First-principles data

compound & system & functional & remark & result \\
\hline
gaseous PbI3⁻ & singlet, anion of: lead triiodide & ωB97X-D3(BJ) & - & Hirshfeld partial charge on lead 0.18 e; Hirshfeld partial charge on each iodine atom -0.39 e \\
gaseous PbCl3 & name: lead trichloride & ωB97X-D3(BJ) & - & Hirshfeld partial charge on lead 0.57 e; Hirshfeld partial charge on each chlorine atom -0.19 e; Pb Hirshfeld spin population 0.38; Hirshfeld ρs per Cl atom 0.21 \\
gaseous PbH4⁻ & doublet, anion of: lead tetrahydride & ωB97X-D3(BJ) & the ion is at best metastable & Hirshfeld partial charge on lead -0.21 e; lowest net atomic charge on H from Hirshfeld population analysis -0.21 e; highest q_Hirshfeld among the H atoms -0.18 e; Pb Hirshfeld spin population 0.39; lowest Hirshfeld atomic spin density among the H atoms 0.01; highest Hirshfeld spin population among the hydrogen atoms 0.29 \\
gaseous PbI4⁻ & doublet, anion of: lead tetraiodide & ωB97X-D3(BJ) & - & Hirshfeld partial charge on lead 0.23 e; Hirshfeld partial charge on each iodine atom -0.31 e; Pb Hirshfeld spin population 0.12; Hirshfeld ρs per I atom 0.22 \\
gaseous PbF2⁻ & doublet, anion of: lead difluoride & ωB97X-D3(BJ) & - & Hirshfeld partial charge on lead -0.08 e; Hirshfeld partial charge on each fluorine atom -0.46 e; Pb Hirshfeld spin population 0.93; Hirshfeld ρs per F atom 0.03 \\
gaseous PbF⁻ & triplet, anion of: lead monofluoride & ωB97X-D3(BJ) & - & Hirshfeld partial charge on lead -0.53 e; Hirshfeld partial charge on fluorine -0.47 e; Pb Hirshfeld spin population 1.94; F Hirshfeld spin population 0.06 \\
gaseous PbH4⁺ & doublet, in loosely held pieces, cation of: lead tetrahydride & ωB97X-D3(BJ) & - & Hirshfeld partial charge on lead 0.82 e; lowest net atomic charge on H from Hirshfeld population analysis 0.02 e; highest q_Hirshfeld among the H atoms 0.07 e; Pb Hirshfeld spin population 0.64; lowest Hirshfeld atomic spin density among the H atoms 0.00; highest Hirshfeld spin population among the hydrogen atoms 0.18 \\
gaseous PbF3⁺ & singlet, cation of: lead trifluoride & ωB97X-D3(BJ) & - & Hirshfeld partial charge on lead 1.38 e; Hirshfeld partial charge on each fluorine atom -0.12 e \\
gaseous Pb(OH)3⁻ & singlet, anion of: trihydroxolead & ωB97X-D3(BJ) & - & Hirshfeld partial charge on lead 0.27 e; Hirshfeld (stockholder) charge on each hydroxo group -0.42 e \\
gaseous PbF4 & name: lead tetrafluoride & ωB97X-D3(BJ) & - & Hirshfeld partial charge on lead 0.99 e; Hirshfeld partial charge on each fluorine atom -0.25 e \\
gaseous PbBr2 & name: lead dibromide & ωB97X-D3(BJ) & - & Hirshfeld partial charge on lead 0.52 e; Hirshfeld partial charge on each bromine atom -0.26 e \\
gaseous Pb(OH)3 & name: trihydroxolead & ωB97X-D3(BJ) & - & Hirshfeld partial charge on lead 0.66 e; Hirshfeld (stockholder) charge on each hydroxo group -0.22 e; Pb Hirshfeld spin population 0.39; net Hirshfeld spin on each coordinated OH group 0.20 \\